Computed values

- Ag2SnTeS2 (Imm2, No. 44): r2SCAN with spin–orbit coupling (remark: The undoped crystal's own electrons and holes change the coefficient by 10 μV/K or more up to 10¹⁹ per cm³ at 600 K and up to 10¹⁹ at 900 K, and the second set's often at heavier doping and lower temperature too. Those values, of which some even have their sign reversed, hang on the gap, and on giving electrons and holes the same relaxation time. r2SCAN usually makes a gap too narrow. HSE06 gives these bands a gap of 0.94 eV) intrinsic conductivity normalised by the relaxation time τ at 300 K 0.0011 ×10¹⁸ per Ω m s, intrinsic conductivity normalised by the relaxation time τ at 600 K 0.11 ×10¹⁸ per Ω m s, intrinsic conductivity normalised by the relaxation time τ at 900 K 0.60 ×10¹⁸ per Ω m s
- K3MnCrO8 (R3m, No. 160): r2SCAN with spin–orbit coupling (remark: The undoped crystal's own electrons and holes change the coefficient by 10 μV/K or more up to 10¹⁹ per cm³ at 900 K, and the second set's often at heavier doping and lower temperature too. Those values hang on the gap, and on giving electrons and holes the same relaxation time. r2SCAN usually makes a gap too narrow. HSE06 gives these bands a gap of 2.05 eV) conductivity-to-relaxation-time ratio (undoped, a direction, 600 K) 0.00059 ×10¹⁸ per Ω m s, conductivity-to-relaxation-time ratio (undoped, a direction, 900 K) 0.021 ×10¹⁸ per Ω m s, intrinsic electrical conductivity in the c direction divided by the relaxation time at 600 K 5.5e-05 ×10¹⁸ per Ω m s, intrinsic electrical conductivity in the c direction divided by the relaxation time at 900 K 0.0022 ×10¹⁸ per Ω m s
- PtSnSe4 (P2/m): r2SCAN with spin–orbit coupling (remark: The undoped crystal's own electrons and holes change the coefficient by 10 μV/K or more up to 10¹⁸ per cm³ at 600 K and up to 10¹⁹ at 900 K, and the second set's often at heavier doping and lower temperature too. Those values hang on the gap, and on giving electrons and holes the same relaxation time. r2SCAN usually makes a gap too narrow. HSE06 gives these bands a gap of 0.86 eV) intrinsic conductivity normalised by the scattering time τ along the axis of highest σ at 300 K 0.00026 ×10¹⁸ per Ω m s, intrinsic conductivity normalised by the scattering time τ along the axis of highest σ at 600 K 0.12 ×10¹⁸ per Ω m s, intrinsic conductivity normalised by the scattering time τ along the axis of highest σ at 900 K 1.1 ×10¹⁸ per Ω m s, second-highest principal conductivity over scattering time at 300 K without doping 9e-05 ×10¹⁸ per Ω m s, second-highest principal conductivity over scattering time at 600 K without doping 0.043 ×10¹⁸ per Ω m s, second-highest principal conductivity over scattering time at 900 K without doping 0.41 ×10¹⁸ per Ω m s
- AuAlTe2 (Pccm, No. 49): HSE06 with spin–orbit coupling intrinsic conductivity normalised by the relaxation time τ at 900 K 0.00068 ×10¹⁸ per Ω m s
- In2GeSe4 (C2/m, No. 12): HSE06 with spin–orbit coupling intrinsic conductivity normalised by the scattering time τ along the axis of highest σ at 300 K 0.00010 ×10¹⁸ per Ω m s, intrinsic conductivity normalised by the scattering time τ along the axis of highest σ at 600 K 0.063 ×10¹⁸ per Ω m s, intrinsic conductivity normalised by the scattering time τ along the axis of highest σ at 900 K 0.68 ×10¹⁸ per Ω m s, second-highest principal conductivity over scattering time at 300 K without doping 7e-05 ×10¹⁸ per Ω m s, second-highest principal conductivity over scattering time at 600 K without doping 0.051 ×10¹⁸ per Ω m s, second-highest principal conductivity over scattering time at 900 K without doping 0.59 ×10¹⁸ per Ω m s
- Li3DySb2 (P-3m1, No. 164): r2SCAN with spin–orbit coupling (remark: The undoped crystal's own electrons and holes change the coefficient by 10 μV/K or more up to 10¹⁹ per cm³ at 300 K, up to 10²⁰ at 600 K and up to 10²⁰ at 900 K, and the second set's often at heavier doping and lower temperature too. Those values, of which some even have their sign reversed, hang on the overlap, and on giving electrons and holes the same relaxation time. r2SCAN can close a real gap. In the DFT code and without spin-orbit coupling, HSE06 gives these bands a gap of 0.12 eV) conductivity-to-relaxation-time ratio (undoped, a direction, 300 K) 3.6 ×10¹⁸ per Ω m s, conductivity-to-relaxation-time ratio (undoped, a direction, 600 K) 6.0 ×10¹⁸ per Ω m s, conductivity-to-relaxation-time ratio (undoped, a direction, 900 K) 9.8 ×10¹⁸ per Ω m s, intrinsic electrical conductivity in the c direction divided by the relaxation time at 300 K 6.8 ×10¹⁸ per Ω m s, intrinsic electrical conductivity in the c direction divided by the relaxation time at 600 K 10 ×10¹⁸ per Ω m s, intrinsic electrical conductivity in the c direction divided by the relaxation time at 900 K 14 ×10¹⁸ per Ω m s
- Na2CS3 (C2/c, No. 15): r2SCAN with spin–orbit coupling intrinsic conductivity normalised by the scattering time τ along the axis of highest σ at 900 K 0.0025 ×10¹⁸ per Ω m s, second-highest principal conductivity over scattering time at 900 K without doping 0.0018 ×10¹⁸ per Ω m s, electrical conductivity divided by relaxation time (undoped, third-best conducting axis, 900 K) 0.00050 ×10¹⁸ per Ω m s
- monoclinic Cu2SiS3: r2SCAN with spin–orbit coupling (remark: The undoped crystal's own electrons and holes change the coefficient by 10 μV/K or more up to 10¹⁹ per cm³ at 900 K, and the second set's often at heavier doping and lower temperature too. Those values hang on the gap, and on giving electrons and holes the same relaxation time. r2SCAN usually makes a gap too narrow. HSE06 gives these bands a gap of 1.75 eV) intrinsic conductivity normalised by the scattering time τ along the axis of highest σ at 600 K 0.0013 ×10¹⁸ per Ω m s, intrinsic conductivity normalised by the scattering time τ along the axis of highest σ at 900 K 0.059 ×10¹⁸ per Ω m s, second-highest principal conductivity over scattering time at 600 K without doping 0.00030 ×10¹⁸ per Ω m s, second-highest principal conductivity over scattering time at 900 K without doping 0.014 ×10¹⁸ per Ω m s, electrical conductivity divided by relaxation time (undoped, third-best conducting axis, 600 K) 0.00027 ×10¹⁸ per Ω m s, electrical conductivity divided by relaxation time (undoped, third-best conducting axis, 900 K) 0.011 ×10¹⁸ per Ω m s